DFT results

At the DFT (r2SCAN) level, Se segregated to a substitutional site at the Σ5 (210)[001] STGB in fcc Cu (GB coverage: 1 Se/(0.14 nm²), loading: tension along the GB normal, T: 0 K, lateral lattice: fixed, bicrystal: 30 sites, min. width: 3.6 Å, GB spacing: 12 Å) (remark: not checked against measurements; the boundary with Se gave way in part first, so it may depend much on the loading steps) shows a change in peak tensile stress relative to the pristine grain boundary of -24.4 %.